First-principles data

TiGe (space group Immm) by TASK → electronic density of states near the Fermi level (within about 0.2 eV) 0.702 states/eV per atom
Hf2GaAl3 (space group R-3m) by r²SCAN → electronic density of states near the Fermi level (within about 0.2 eV) 0.301 states/eV per atom
Sc2SiS (space group R-3m) by WC → electronic density of states near the Fermi level (within about 0.2 eV) 0.329 states/eV per atom, average Fermi velocity 4.240 10⁵ m/s
BaPtZn (space group P-6m2) by HSEsol+SOC → electronic density of states near the Fermi level (within about 0.2 eV) 0.314 states/eV per atom, average Fermi velocity 6.476 10⁵ m/s
MgLa2Y (space group P4mm), +1.6% (001) biaxial strain, out-of-plane dimension fixed by WC → electronic density of states near the Fermi level (within about 0.2 eV) 1.395 states/eV per atom, average Fermi velocity 2.659 10⁵ m/s
Ni5SbTe2 (space group I4/mmm) by vdW-DF-cx → electronic density of states near the Fermi level (within about 0.2 eV) 0.706 states/eV per atom
Lu2PtAl3 (space group R-3m) by GGA-PBEsol → electronic density of states near the Fermi level (within about 0.2 eV) 0.581 states/eV per atom, G_Hill 66.73 GPa, VRH-averaged elastic modulus E 167.1 GPa, elastic stiffness constant C11 197.1 GPa, elastic stiffness constant C12 65.28 GPa, elastic stiffness constant C13 67.60 GPa
LaPtGe3 (space group I4mm) by r²SCAN → electronic density of states near the Fermi level (within about 0.2 eV) 0.256 states/eV per atom